[HSE] BaSrNCl (R3m): lattice constant a = 3.978 Å, lattice constant c = 22.13 Å
[r²SCAN] TiRh₂ (Cmmm): lattice constant a = 3.843 Å, lattice constant b = 11.92 Å, lattice constant c = 3.727 Å, density = 9.868 g/cm³, mean distance to the nearest neighbour = 2.639 Å, shortest distance between two atoms = 2.606 Å
[r²SCAN] CaLa27Zr4 (Pm-3m): lattice constant a = 10.33 Å
[r²SCAN] TiMn₂ (Fd-3m), Fe atom occupying a Mn lattice site, 1 out of 16 (remark: doubtful): lattice constant a = 6.938 Å, mean distance from the doped site to its 6 nearest neighbours = 2.422 Å, change in volume per atom = 5.940 %
[r2SCAN+D3(BJ)] tetradymite (Bi2Te2S) (R-3m), Mg substituting for Bi, 1 in 14: lattice constant a = 4.236 Å, lattice constant c = 30.07 Å, mean distance from the doped site to its 6 nearest neighbours = 2.836 Å, change in volume per atom = -2.197 %
[r²SCAN] Ti₂AlC MAX phase (P6₃/mmc), Ag atom occupying an Al lattice site, 1 out of 8: lattice constant a = 3.053 Å, lattice constant c = 13.80 Å, mean distance from the doped site to its 12 nearest neighbours = 2.987 Å, change in volume per atom = 0.466 %
[r²SCAN] In₅P₂AsSb₂ (Cm): lattice constant a = 7.580 Å, lattice constant b = 21.98 Å, lattice constant c = 4.386 Å
[GGA-PBEsol] juangodoyite Na2CuC2O6 (P21/c), Mg substituting for Na, 1 in 8: lattice constant a = 5.604 Å, lattice constant b = 8.011 Å, lattice constant c = 6.180 Å, mean distance from the doped site to its 6 nearest neighbours = 2.164 Å, change in volume per atom = -1.673 %